Calculations on AuNiPb2 in P-3m1, no. 164 (biaxial ε_∥ = -3.6%, (10-10) plane) with HSE06 hybrid DFT yield a lowest Γ-point phonon frequency excluding acoustic modes (imaginary reported as negative) of 70.61 cm^-1.
Calculations on Lu2NaNbO6 in R3, no. 146 with HSE06 hybrid DFT yield a lowest Γ-point phonon frequency excluding acoustic modes (imaginary reported as negative) of 105.1 cm^-1.
Calculations on Au4Nb in I4/m, no. 87 with HSE06 hybrid DFT yield a lowest Γ-point phonon frequency excluding acoustic modes (imaginary reported as negative) of 81.97 cm^-1.
Calculations on HgSSe2Zn2 in P3m1, no. 156 with Stillinger-Weber (force field) yield a lowest Γ-point phonon frequency excluding acoustic modes (imaginary reported as negative) of 52.90 cm^-1.
Calculations on Hf2SSe5Sn in P3m1, no. 156 (+1.6% strain applied along the [11-20] axis) with PET-OMAD-S+D3(BJ) (machine-learned potential) yield a lowest Γ-point phonon frequency excluding acoustic modes (imaginary reported as negative) of 25.25 cm^-1.
With BEEF-vdW, we obtain for Sr2PtH4 in I4/mmm a lowest Γ-point phonon frequency excluding acoustic modes (imaginary reported as negative) of 75.93 cm^-1.
With DFT (PBEsol), we obtain for CuTi4 in I4/mmm, no. 139 a lowest Γ-point phonon frequency excluding acoustic modes (imaginary reported as negative) of 120.5 cm^-1, a phonon-limited in-plane resistivity ρ_ab at room temperature of 75.78 μΩ cm, a phonon contribution to the c-axis resistivity at room temperature of 102.4 μΩ cm, an electron-phonon mass enhancement parameter λ of 0.945 and an electron mean free path (EMFP) at room temperature of 2.061 nm.
With HSE06 hybrid DFT, we obtain for CSi7 in Amm2, no. 38 a lowest Γ-point phonon frequency excluding acoustic modes (imaginary reported as negative) of 97.33 cm^-1.
With HISS, we obtain for Al2Mn3Nb in P4/mmm, no. 123 a lowest Γ-point phonon frequency excluding acoustic modes (imaginary reported as negative) of 115.1 cm^-1.
With DFT (PBEsol), we obtain for ordered Cd0.4Mg0.6S0.4Te0.6 in R3m, no. 160 (biaxial ε_∥ = -1%, (0001) plane) a lowest Γ-point phonon frequency excluding acoustic modes (imaginary reported as negative) of 20.66 cm^-1.
Calculations on Si3Ge3N8 in R-3m (on the lattice of Zr3Si3N8) with DFT (PBEsol) yield a lowest Γ-point phonon frequency excluding acoustic modes (imaginary reported as negative) of 161.8 cm^-1.
With vdW-DF-C09, we obtain for Hf3Te2 in I4/mmm (+1.5% biaxial strain in the (001) plane) a lowest Γ-point phonon frequency excluding acoustic modes (imaginary reported as negative) of 65.60 cm^-1.
Calculations on CGe3 in P-4m2, no. 115 with GFN1-xTB (tight binding) yield a lowest Γ-point phonon frequency excluding acoustic modes (imaginary reported as negative) of 78.95 cm^-1.
Calculations on CuInY in P6_3/mmc, no. 194 with MACE-MPA-0 (machine-learned potential) yield a lowest Γ-point phonon frequency excluding acoustic modes (imaginary reported as negative) of -60.99 cm^-1.
With HSE06 hybrid DFT, we obtain for Rh2In2Sn in P-3m1 (+3% biaxial strain in the (0001) plane) a lowest Γ-point phonon frequency excluding acoustic modes (imaginary reported as negative) of 93.56 cm^-1.
With r2SCAN meta-GGA, we obtain for CdO6Zn5 in Pmm2, no. 25 a lowest Γ-point phonon frequency excluding acoustic modes (imaginary reported as negative) of 52.43 cm^-1, a lattice thermal conductivity (κ_xx + κ_yy + κ_zz)/3 at room temperature of 16.22 W/mK and a directionally averaged lattice thermal conductivity at room temperature without isotope scattering of 17.30 W/mK.
With DFT (PBEsol), we obtain for Al2Hf5 in C2/m, no. 12 (at p = 6 GPa) a lowest Γ-point phonon frequency excluding acoustic modes (imaginary reported as negative) of 90.31 cm^-1.
Calculations on β-O3Te (+3% strain applied along the [0001] axis) with r2SCAN+D3(BJ) yield a lowest Γ-point phonon frequency excluding acoustic modes (imaginary reported as negative) of 219.5 cm^-1, an ε_∞ (isotropic average) of 4.639 and an isotropically averaged refractive index n(λ → ∞) of 2.154.
Calculations on NbAu3 in Pmmn with DFT (PBEsol) yield a lowest Γ-point phonon frequency excluding acoustic modes (imaginary reported as negative) of 61.30 cm^-1.
Calculations on NbNi2TiZn2 in P-3m1, no. 164 (+2% strain applied along the [1-100] axis) with PET-OMat-S (machine-learned potential) yield a lowest Γ-point phonon frequency excluding acoustic modes (imaginary reported as negative) of 89.78 cm^-1.
Calculations on AlMgYZn in F-43m, no. 216 (at p = 1.5 GPa) with MACE-MPA-0 (machine-learned potential) yield a lowest Γ-point phonon frequency excluding acoustic modes (imaginary reported as negative) of 123.9 cm^-1.
Calculations on Ba3Cu2Mg2P4 in P-3m1, no. 164 with PET-MAD-S 1.6 (machine-learned potential) yield a lowest Γ-point phonon frequency excluding acoustic modes (imaginary reported as negative) of 53.19 cm^-1.
Calculations on hexagonal MoP (+0.8% strain applied along the [1-100] axis) with DFT (PBEsol) yield a lowest Γ-point phonon frequency excluding acoustic modes (imaginary reported as negative) of 408.3 cm^-1.
Calculations on CdMg5S5Se in P3m1, no. 156 with DFT (PBEsol) yield a lowest Γ-point phonon frequency excluding acoustic modes (imaginary reported as negative) of 33.11 cm^-1, an ε_∞ (isotropic average) of 4.550, an isotropically averaged refractive index n(λ → ∞) of 2.133 and a n_e − n_o of -0.006.
With rVV10, we obtain for Hf3PtSe8 in P-3m1, no. 164 a lowest Γ-point phonon frequency excluding acoustic modes (imaginary reported as negative) of 15.69 cm^-1.
Calculations on Cl6CsMnSc in P312, no. 149 with DFT (PBEsol) yield a lowest Γ-point phonon frequency excluding acoustic modes (imaginary reported as negative) of 46.02 cm^-1.
Calculations on CuGaZn2 in Pmm2, no. 25 with PET-OMAD-S (machine-learned potential) yield a lowest Γ-point phonon frequency excluding acoustic modes (imaginary reported as negative) of 74.63 cm^-1.
With MACE-MPA-0 (machine-learned potential), we obtain for L12 Ni3Ti in Pm-3m, no. 221 a lowest Γ-point phonon frequency excluding acoustic modes (imaginary reported as negative) of 189.8 cm^-1.
Calculations on Ba2S3Sr in Immm, no. 71 with PET-OMAD-S (machine-learned potential) yield a lowest Γ-point phonon frequency excluding acoustic modes (imaginary reported as negative) of 75.22 cm^-1.
With PET-OMat-S (machine-learned potential), we obtain for Zn2Ga2Sn2BiSb5 in C2 a lowest Γ-point phonon frequency excluding acoustic modes (imaginary reported as negative) of 30.42 cm^-1.
Calculations on NbPt3 in Pm-3m, no. 221 (biaxial ε_∥ = +0.5%, (001) plane) with BEEF-vdW yield a lowest Γ-point phonon frequency excluding acoustic modes (imaginary reported as negative) of 95.19 cm^-1.
Calculations on Cl5K2P in I4mm, no. 107 with DFT (PBEsol) yield a lowest Γ-point phonon frequency excluding acoustic modes (imaginary reported as negative) of 42.55 cm^-1, an ε_∞ (isotropic average) of 3.142, an isotropically averaged refractive index n(λ → ∞) of 1.772 and a n_e − n_o of -0.200.